{"formula": "LaAu2Si2", "sg": "P4/nmm", "xc": "HSE", "energy of formation [eV/atom]": -0.7}
{"formula": "C2H2N2O", "sg": "Pnma", "case": "under 4 GPa pressure", "xc": "G0W0+BSE", "binding energy of the lowest direct exciton [eV]": 2.631, "energy of the lowest bright exciton [eV]": 6.102, "refractive index at 589 nm with excitons": 1.692}
{"formula": "TaTiIr10", "sg": "Pmmm", "xc": "SevenNet-0 (machine-learned potential)", "volume [Å³/atom]": 15}
{"formula": "CaPdSnGe", "sg": "R3m", "xc": "r²SCAN", "density of states within about 0.2 eV of the Fermi level [states/eV per atom]": 0.377, "mean Fermi velocity [10⁵ m/s]": 5.682}
{"formula": "TiTaRe2Mo2", "sg": "Imm2", "case": "under 5 GPa pressure", "xc": "MS-PBEl", "density of states within about 0.2 eV of the Fermi level [states/eV per atom]": 1.062}
{"formula": "Sc3C2", "sg": "R-3m", "xc": "GGA-PBEsol", "volume [Å³/atom]": 16}
{"formula": "Zr6CrSb2", "sg": "P-62m", "case": "uniaxial strain ε = -1.5% along [1-100]", "xc": "optB86b-vdW", "density of states within about 0.2 eV of the Fermi level [states/eV per atom]": 0.912}
{"formula": "Na2Li2MgZnTe4", "sg": "Cm", "case": "+2.4% uniaxial strain along [010]", "xc": "GGA-PBEsol", "mean electron mass [m_e]": 0.16}
{"formula": "SrMnTeO6", "sg": "P312", "xc": "r²SCAN", "bulk modulus [GPa]": 110}
{"formula": "Ca2LaRuO6", "sg": "P-1", "xc": "GGA-PBEsol", "net moment [μB/atom]": 0.3}
{"formula": "carbon disulfide (CS2)", "sg": "Cmce", "xc": "PET-OMAD-S (machine-learned potential)", "remark": "doubtful: it includes the strain energy of another functional's geometry", "energy of formation [eV/atom]": 0.4}
{"formula": "BaScGeF", "sg": "P4/nmm", "xc": "SevenNet-0 (machine-learned potential)", "lowest optical phonon at the zone centre (negative if imaginary) [cm⁻¹]": 60.30}
{"formula": "Sr4Al5Sn", "sg": "Amm2", "xc": "SevenNet-0 (machine-learned potential)", "lowest optical phonon at the zone centre (negative if imaginary) [cm⁻¹]": 28.30}
{"formula": "Cs2PdTeO6", "sg": "P-3m1", "xc": "r²SCAN", "calculated band gap [eV]": 2.4}
{"formula": "selenium dioxide (SeO2)", "sg": "Pmc21", "case": "-0.75% (100) biaxial strain", "xc": "r²SCAN+D4", "onset of strong absorption (10 per μm) [eV]": 4.597, "reflectance at 589 nm [%]": 12.44, "refractive index at 589 nm": 2.090, "extinction coefficient at 589 nm": 0.000, "refractive index at 193 nm": 2.200, "extinction coefficient at 193 nm": 1.236, "measured": "unstrained SeO2 (P42/mbc): refractive index = 1.76 (at 589 nm)"}
{"formula": "Pt2Co5Ni3", "sg": "P3m1", "case": "at 5 GPa", "xc": "GGA-PBEsol", "change in volume [%]": -1.981}
{"formula": "SrIn2SnO6", "sg": "R-3", "xc": "HLE17", "mean electron mass [m_e]": 0.41}
{"formula": "La2TaNbN4O2", "sg": "Pm", "case": "keeping the Y2TaNbN4O2 lattice", "xc": "GGA-PBEsol", "hole mass (harmonic mean over directions) [m_e]": 1.176}
{"formula": "CoSc2O", "sg": "R-3m", "case": "-2% uniaxial strain along [0001]", "xc": "HSE", "calculated band gap [eV]": 0.0}
{"formula": "TiNbNi2Cu", "sg": "Ama2", "xc": "r²SCAN+rVV10", "energy of formation [eV/atom]": -0.2}
{"formula": "In4AlP3Sb2", "sg": "I-4m2", "xc": "GGA-PBEsol", "remark": "without LO-TO splitting", "top optical phonon [cm-1]": 338}
{"formula": "C15 ScAl2", "sg": "Fd-3m", "case": "keeping the UAl2 lattice", "xc": "GGA-PBEsol", "density of states within about 0.2 eV of the Fermi level [states/eV per atom]": 0.640}
{"formula": "NaInSe2", "sg": "R-3m", "xc": "HSE06@PBE", "calculated smallest direct gap [eV]": 2.069}
{"formula": "Li2NiBr5", "sg": "Cm", "case": "-1.6% (010) biaxial strain", "xc": "HSE", "net moment [μB/atom]": 0.0}
{"formula": "LuFeC2", "sg": "P4/nmm", "xc": "PET-OMat-S (machine-learned potential)", "energy of formation [eV/atom]": -0.3}
{"formula": "MgGeO3", "sg": "P21/m", "case": "at 3 GPa", "xc": "HSE06+D3", "longest distance from O to its first shell of neighbours [Å]": 1.772, "change in volume [%]": -5.389}
{"formula": "TaCoSi", "sg": "P4/nmm", "xc": "r²SCAN", "density [g/cm³]": 9.705, "mean distance to the nearest neighbour [Å]": 2.455}
{"formula": "ZrTaSTe3", "sg": "P3m1", "case": "-1.5% (0001) biaxial strain", "xc": "HSE06+D3(BJ)", "density of states within about 0.2 eV of the Fermi level [states/eV per atom]": 0.513, "mean in-plane stress, positive in tension [GPa]": -1.927}
{"formula": "cubic sodium niobate", "xc": "HSE", "remark": "doubtful", "mean electron mass [m_e]": 0.41}
{"formula": "CoPSe4", "sg": "C2/m", "xc": "HSE", "calculated band gap [eV]": 0.4}
{"formula": "Hf2ZrSiO8", "sg": "P-42m", "xc": "SevenNet-0 (machine-learned potential)", "energy of formation [eV/atom]": -3.3}
{"formula": "HfTi3C3Si", "sg": "R3m", "xc": "MACE-MPA-0 (machine-learned potential)", "volume [Å³/atom]": 12}